rev-vdW-DF2 run on Si(111) with each topmost Si atom capped by a single H, band of the antisymmetric Hf-Cl stretch of Cl bonded to Hf (2 modes per cell) at the reacting site after the step Si-H* + HfCl4 → Si-HfCl3* + HCl, in-plane cell area of 1.2 nm² (remark: the product may have lower forms) finished: mean bond distance of the stretching bonds = 2.307 Å
r²SCAN+rVV10 run on OH-terminated amorphous SiO₂ (4.1 OH nm⁻²), band of the O-H stretch of OH bonded to Si (2 modes per cell) at the reacting site before the step O-H* + SiMe3Cl → O-SiMe3* + HCl, in-plane cell area of 1.5 nm² (remark: one small patch, and a learned potential made the glass) finished: mean bond distance of the stretching bonds = 0.960 Å, Cartesian force constant of the bonded pair projected onto the bond axis = 50.7 eV/Å²